Calculated properties

Task: estimate the PBEsol+DMFT at 600 K, paramagnetic result for orthorhombic CoGeS3 in C2221 (double counting: following, bands: pbesol, kelvin: 600).
Answer: calculated energy gap of the paramagnetic state from dynamical mean-field theory 2.0 eV, largest PM-state long-lived site magnetic moment along one axis calculated with DMFT 2.75 μ_B and maximum DMFT instantaneous local moment √⟨m_z²⟩ 2.80 μ_B

Task: estimate the r2SCAN+rVV10 result for monoclinic HfP2Se7 in C2.
Answer: cell volume per atom 30.5 Å^3/atom

Task: estimate the r2SCAN result for VRu3Si2 in P-3m1.
Answer: G-modulus 134 GPa and Young's modulus 345 GPa

Q: What does r2SCAN+rVV10 give for an orthorhombic AgBiMg(110) slab in Pnma?
A: The specific surface energy is 0.61 J/m2.

Task: estimate the HSE06 result for orthorhombic BaCo2O4 in Cmc21.
Answer: cell volume per atom 15.2 Å^3/atom

Task: estimate the r2SCAN+rVV10 result for tetragonal Ca2S4Sn in P-4.
Answer: calculated Eg^dir 2.28 eV

Task: estimate the HSE06 result for monoclinic BiFNiO2 in Cm.
Answer: calculated Eg^dir 3.50 eV

Task: estimate the r2SCAN+rVV10 result for NaIn3Al4Se8 in P1.
Answer: crystal density 4.56 g/cm3, energy relative to the most stable decomposition products 42 meV atom⁻¹ and E_coh per atom 3.74 eV per atom

Task: estimate the r2SCAN+U result for trigonal BaFe4MnO8 in P31c.
Answer: maximum magnetic moment on an individual atom 3.98 μ_B, Js 0.00 T and FM stabilisation energy against the most favourable competing order -306 meV per magnetic atom

Q: What does r2SCAN give for monoclinic AlGaHo in C2/m (nonmagnetic calculation)?
A: The crystal density is 7.21 g/cm3 and the density of states at the Fermi level is 0.478 per eV per atom.

Task: estimate the optB86b-vdW result for triclinic Br4Cl5Sb in P-1.
Answer: crystal density 3.18 g/cm3 and energy relative to the most stable decomposition products 60 meV atom⁻¹

Q: What does r2SCAN give for tetragonal RhTa2Zn in P4/nmm?
A: The crystal density is 13.93 g/cm3, the energy relative to the most stable decomposition products is 26 meV atom⁻¹, the E_coh per atom is 6.07 eV per atom and the density of states at the Fermi level is 0.43 per eV per atom.

Q: What does r2SCAN, Reuss's bound at 300 K give for cubic BiNb6Sb in Pm-3?
A: The r2SCAN-calculated K_Reuss at room temperature is 168.8 GPa.

Q: What does HSE06+D3 give for Bi2SiS5 in P-1?
A: The calculated Eg^dir is 2.58 eV and the crystal density is 5.27 g/cm3.

Task: estimate the r2SCAN+U result for monoclinic O8SiTi3 in P21/c.
Answer: compression modulus 246 GPa

Q: What does r2SCAN+U give for NiTeO4 in P21212?
A: The maximum magnetic moment on an individual atom is 1.69 μ_B, the Js is 0.00 T and the FM stabilisation energy against the most favourable competing order is -7 meV per magnetic atom.